First-principles data

HfSi5N8 (space group I-4), neutral Si vacancy defect (site 2 of 2), 28-atom cell, from the pure elements by MACE-MPA-0 (machine-learned potential) (remark: doubtful: the cell, or its vacuum, may be too small for this result) → formation enthalpy 7.21 eV
MgZnSi2N4 (space group Pc), neutral Si vacancy defect (site 1 of 2), 32-atom cell, from the pure elements by PBEsol → formation enthalpy 11.72 eV
PdPtCd4Zn2 (space group Pmm2), neutral Zn vacancy defect (next to 8 Cd, 2 Pd and 2 Zn), 32-atom cell, from the pure elements by r2SCAN+rVV10 (remark: doubtful: it includes the strain energy of another functional's geometry) → formation enthalpy 0.32 eV
TiWTa4Al18 (space group Cmmm), neutral Al vacancy defect (next to 8 Al, 2 Ta, 1 Ti and 1 W), 48-atom cell, from the pure elements by r2SCAN (remark: doubtful: it includes the strain energy of another functional's geometry) → formation enthalpy 2.44 eV
Cd2SSe (space group P3m1), neutral Se vacancy (site 3 of 3), 36-atom cell, from the pure elements by BLYP (remark: doubtful: it includes the strain energy of another functional's geometry) → formation enthalpy 1.69 eV
CaCN2 (space group R-3m), neutral N antisite on the C site, 32-atom cell, from the pure elements by PBE → formation enthalpy 3.64 eV
WMo3Te8 (space group P-6m2), neutral W-on-Te antisite (site 3 of 4), 36-atom cell, from the pure elements by rVV10 → formation enthalpy 4.35 eV
YAlO3 (space group Imma), neutral Y vacancy, 40-atom cell, from the pure elements by PBE (remark: doubtful: it includes the strain energy of another functional's geometry) → formation enthalpy 12.18 eV
defect chalcopyrite ZnGa2S4, neutral Ga vacancy defect (site 2 of 2), 35-atom cell, from the pure elements by PBEsol → formation enthalpy 5.47 eV
Ge3Si5 (space group Cmm2), neutral Si vacancy (site 3 of 3), 32-atom cell, Ge-rich by optB86b-vdW (remark: doubtful: it includes the strain energy of another functional's geometry) → formation enthalpy 2.70 eV
GaAl2N3 (space group P3m1), neutral Al vacancy defect (site 2 of 2), 24-atom cell, from the pure elements by PBE (remark: doubtful: it includes the strain energy of another functional's geometry) → formation enthalpy 8.82 eV
Al2TaNbO8 (space group Cm), neutral O vacancy (site 8 of 8), 36-atom cell, from the pure elements by SevenNet-0 (machine-learned potential) → formation enthalpy 6.00 eV
CoNiSi4 (space group P4/mmm), neutral Ni vacancy defect, under -2% of biaxial strain in the (001) plane, 24-atom cell, from the pure elements by r2SCAN (remark: doubtful: it includes the strain energy of another functional's geometry) → formation enthalpy 2.89 eV
KIn2Ga2 (space group I4/mmm), neutral K antisite on the In site, 25-atom cell, from the pure elements by PBEsol → formation enthalpy 1.18 eV
ScPdSb (space group Imm2), neutral Sb vacancy defect, under +0.75% of biaxial strain in the (110) plane (on the ordered crystal's own axes), 24-atom cell, from the pure elements by PBEsol → formation enthalpy 4.29 eV
InAs, neutral As antisite on the In site, 32-atom cell, In-rich by PBE → formation enthalpy 2.02 eV
PdAu (space group R-3m), neutral Au vacancy, under +1% of biaxial strain in the (0001) plane ({111} on the underlying cubic axes), 32-atom cell, Au-rich by PBEsol (remark: doubtful) → formation enthalpy 1.46 eV
ScInSi2O7 (space group C2), neutral Si vacancy, 33-atom cell, from the pure elements by r2SCAN+rVV10 (remark: doubtful: it includes the strain energy of another functional's geometry) → formation enthalpy 15.77 eV
PbCdTe2 (space group R-3m), neutral Cd vacancy defect, 28-atom cell, from the pure elements by r2SCAN → formation enthalpy 1.54 eV
FeSb2 (space group I4/mcm), neutral Sb-on-Fe antisite, 24-atom cell, Fe-rich by MACE-MPA-0 (machine-learned potential) → formation enthalpy 1.14 eV
NaBi3 (space group P63/mmc), neutral Bi antisite on the Na site, 24-atom cell, Bi-rich by PET-OMat-S (machine-learned potential) (remark: doubtful: it relaxed to a cell whose proportions differ from the given one's by over 8%) → formation enthalpy 1.21 eV
Cu2Al3 (space group P-1), neutral Cu vacancy defect, 35-atom cell, Cu-rich by PET-OMAD-S (machine-learned potential) → formation enthalpy 0.86 eV
In4N3P (space group P-43m), neutral P vacancy defect, 32-atom cell, from the pure elements by PBEsol → formation enthalpy 0.93 eV
Hf2ZrS4Te2, neutral Te antisite on the Hf site in a sheet, 36-atom cell, from the pure elements by SevenNet-0 (machine-learned potential) → formation enthalpy 4.42 eV
ScCu2InO4 (space group P-3m1), neutral In vacancy defect, 32-atom cell, from the pure elements by PBE (remark: doubtful: it includes the strain energy of another functional's geometry) → formation enthalpy 5.58 eV
HfZrGe2O8 (space group I-4), neutral Ge vacancy (site 1 of 2), 24-atom cell, from the pure elements by PBE (remark: doubtful: it includes the strain energy of another functional's geometry) → formation enthalpy 10.05 eV
Ba2AlTaO6 (space group Fm-3m), neutral Ta vacancy defect, 40-atom cell, from the pure elements by PBE (remark: doubtful: it includes the strain energy of another functional's geometry) → formation enthalpy 16.39 eV
Hf2Pd (space group I4/mmm), neutral Pd-on-Hf antisite, 27-atom cell, Hf-rich by PBEsol → formation enthalpy 2.05 eV
Zr3MoC4 (space group R-3m), neutral Mo antisite on the Zr site (site 1 of 2), 32-atom cell, from the pure elements by PBEsol → formation enthalpy 1.94 eV
HfZrTi2Si8 (space group C222), neutral Ti vacancy defect, 36-atom cell, from the pure elements by PBEsol → formation enthalpy 4.38 eV
TaNbN2 (space group P-6m2), neutral N vacancy, 36-atom cell, from the pure elements by MACE-MPA-0 (machine-learned potential) → formation enthalpy 1.83 eV
ordered Ge0.5Si0.5C (space group R3m), neutral C antisite on the Si site, 28-atom cell, from the pure elements by r2SCAN (remark: doubtful: it includes the strain energy of another functional's geometry) → formation enthalpy 4.10 eV